With r²SCAN, we obtain for Ti-site Y in B2 TiRu (Pm-3m) (site fraction 1/16) a ΔE<sub>sub</sub> of 1.91 eV. With AM05, we obtain for Ba<sub>4</sub>O<sub>3</sub> (P-43m) an average volume per atom of 30.7 Å³ per atom.